Calculated properties

Task: estimate the r2SCAN+rVV10 result for CHF3 adsorbed on bare Ru(0001) (coverage 0.99 per nm², intact).
Answer: closest-contact distance between adsorbate F and surface Ru atoms not bonded to each other 2.97 Å, largest change in carbon-fluorine bond length on adsorption -0.008 Å and largest change in carbon-hydrogen bond length on adsorption 0.002 Å